Task: estimate the r2SCAN result for bcc aluminum.
Answer: per-atom electron population of the occupied Al(3p) states 2.0 and normalized first moment of the occupied Al 3p projected density of states about E_F -4.55 eV

Q: What does r2SCAN give for CaCoP [C2/m]?
A: The per-atom electron population of the occupied Co(3d) states is 8.1, the normalized first moment of the occupied Co 3d projected density of states about E_F is -1.81 eV, the per-atom electron population of the occupied P(3p) states is 4.2 and the normalized first moment of the occupied P 3p projected density of states about E_F is -3.95 eV.

Q: What does r2SCAN give for monoclinic Ca2RhAs2 [C2/m]?
A: The per-atom electron population of the occupied Rh(4d) states is 8.5, the normalized first moment of the occupied Rh 4d projected density of states about E_F is -2.79 eV, the per-atom electron population of the occupied As(4s) states is 1.7, the normalized first moment of the occupied As 4s projected density of states about E_F is -11.05 eV, the per-atom electron population of the occupied As(4p) states is 4.2 and the normalized first moment of the occupied As 4p projected density of states about E_F is -3.03 eV.

Task: estimate the r2SCAN result for SrPbCdO4 [P2/m].
Answer: per-atom electron population of the occupied O(2p) states 5.1 and DOS-weighted average of E − E_VBM over occupied O 2p states -1.50 eV